Computed values

* Y3Te2Se2 (space group C2/m): HSE06 average volume per atom 29.5 Å3/atom
* ordered Hg0.2Zn0.8Se0.2Te0.8 (space group Cm), P = 4.5 GPa: MACE-MPA-0 (machine-learned potential) average volume per atom 27.4 Å3/atom